Calculated properties

Crystal	Space group	Theory	Remark	Lowest zone-center optical phonon frequency (negative if imaginary) [cm^-1]
NaRuF6	R-3	PET-OMat-S (machine-learned potential)	doubtful: it relaxed to a cell whose proportions differ from the given one's by over 8%	49.62